Calculated properties

1. Ti$_2$Pt$_2$GeSi (space group Pm): r2SCAN meta-GGA splitting of the top two valence bands 0.00 eV
2. rubidium terbium erbium selenide Rb$_2$TbErSe$_4$ (space group P2/m): r2SCAN+rVV10 Er–Se nearest-neighbor distance 2.85 angstrom, Tb–Se nearest-neighbor distance 2.88 angstrom, Rb–Se nearest-neighbor distance 3.39 angstrom